PBEsol gives Zn3Mg2SSe4 (space group Cm, no. 8) a static relative permittivity of 8.8. PBEsol predicts that InAsO4 (space group C2221) (remark: doubtful: it relaxed to a cell whose proportions differ from the given one's by over 8%) has a static relative permittivity of 7.4. r²SCAN predicts that AlGaBaSe4 (space group P4/nbm, no. 125) has a static relative permittivity of 8.7. PBEsol predicts that Zn5S3SeTe (space group Imm2, no. 44) (remark: doubtful) has a static relative permittivity of 10.1. PBEsol predicts that Ca2SrBaO2S2 (space group P3m1, no. 156) (lattice parameters set to BaSrCd2O2S2 values) has a static relative permittivity of 8.6. r²SCAN+D3(BJ) predicts that BaMgB2O5 (space group C2) has a static relative permittivity of 7.5. r²SCAN+D4 gives Rb2SCl6 (space group Fm-3m, no. 225) a static relative permittivity of 7.8. r²SCAN gives powellite (MoCaO4) (uniaxially strained by -1% along [001]) a static relative permittivity of 10.9. When unstrained MoCaO4 (I41/a) is measured, the static permittivity is 10.79. r²SCAN gives AgInC4N4 (space group P-43m) (at 1.5 GPa) a static relative permittivity of 3.8. r²SCAN gives Cd5S3Te2 (space group C2, no. 5) (remark: doubtful) a static relative permittivity of 10.2. PBEsol predicts that ScSbO4 (space group P2/c) has a static relative permittivity of 15.8. r²SCAN predicts that Sc4Ba3O9 (space group R-3, no. 148) has a static relative permittivity of 26.1. PBEsol gives BiLi2NaI6 (space group R3, no. 146) (+3% biaxial strain parallel to (0001)) a static relative permittivity of 13.6. r²SCAN gives Ag2SrBaS2Se (space group Cm, no. 8) (at 3 GPa) a static relative permittivity of 11.5. r²SCAN gives Zn3MgS2Se2 (space group R3m, no. 160) (uniaxially strained by +0.5% along [0001]) a static relative permittivity of 8.5. PBEsol gives Al2MgGeO6 (space group R3, no. 146) a static relative permittivity of 10.8.